The reaction Zr-O + NH3 → Zr-NH2 + H-O of one molecule with one Zr-O bond in amorphous Zr2Al2O7 (at one 2.17 Å bond picked as typical, with the attacked Zr bonded to 7 O, and the leaving O to 1 Al and 2 Zr at angles of 97° and 107° to the bond) was studied in r2SCAN+rVV10 (remark: a learned potential made the glass; other bonds change too; rough, as the saddle's unstable mode wasn't resolved; the attacked bond doesn't fully break), where its zero-point energy (ZPE) contribution to the transition state energy, referenced to the isolated molecule and the empty glass equals 0.09 eV.